First-principles data

1. NaSr2Co8Al8 (P4/mmm): r2SCAN meta-GGA theoretical density 4.66 g cm⁻³, energy relative to competing phases 120 meV atom⁻¹, cohesive energy (E_coh) 4.08 eV per atom, D(EF) 0.35 per eV per atom
2. Li2YON (P3m1): r2SCAN meta-GGA theoretical density 3.98 g cm⁻³, cohesive energy (E_coh) 4.88 eV per atom
3. KGaS₂ (I4̄2d, #122): r2SCAN meta-GGA theoretical density 2.85 g cm⁻³, energy relative to competing phases 55 meV atom⁻¹, cohesive energy (E_coh) 3.59 eV per atom
4. Ba8Ga4HfTiTe2O24 (C2/m): r2SCAN meta-GGA theoretical density 7.00 g cm⁻³, energy relative to competing phases 28 meV atom⁻¹, cohesive energy (E_coh) 5.41 eV per atom